Crystal & Space group & Theory & Cell volume per atom [A^3/atom] \\
\hline
BiY2SbTe2 & P4/nmm & r²SCAN+rVV10 & 28.8 \\